Simulation summary

| Crystal | Symmetry | Case | Functional | Result |
|---|---|---|---|---|
| NiAlGe | F-43m, #216 | - | LDA | volume 14.1 Å³ per atom |
| Pt2Pd2Co5 | C2/m, #12 | - | PBEsol | volume 12.5 Å³ per atom |
| ordered InSe0.25S0.75 | Cm, #8 | - | PET-MAD-S 1.6+D3(BJ) (machine-learned potential) | lowest optical phonon at the zone centre (negative if imaginary) 41.59 cm⁻¹ |
| Pt5PbGe | P4/mmm | - | HSE06 | lowest optical phonon at the zone centre (negative if imaginary) 60.62 cm⁻¹ |
| Fe5Co3NiPd | Cm, #8 | +1.5% [010] uniaxial strain, lateral dimensions fixed | SevenNet-0 (machine-learned potential) | energy relative to the unstrained cell 1.721 meV/atom; uniaxial stress, positive in tension 3.105 GPa |
| Ba2IrAl | R3m, #160 | - | HSE06 | formation energy -0.42 eV per atom |
| Fe2Co2Pt4Ni5 | Cm, #8 | - | PET-OMat-S (machine-learned potential) | lowest optical phonon at the zone centre (negative if imaginary) 84.67 cm⁻¹ |
| Hf3V4N7 | C2/m | - | MACE-MPA-0 (machine-learned potential) | formation energy -1.35 eV per atom |
| Hg2Cd3Se3Te2 | Cm | - | Stillinger-Weber (force field) | lowest optical phonon at the zone centre (negative if imaginary) 48.46 cm⁻¹ |
| Nb15Mn | Cmmm, #65 | - | PBEsol | density of states within about 0.4 eV of the Fermi level 1.250 states/eV per atom |
| ZrAl3-type Pd3In | I4/mmm | - | LAK | calculated band gap 0.00 eV |
| Ga4Al4P5As3 | Pmm2 | at 8 GPa | r²SCAN | volume 19.6 Å³ per atom |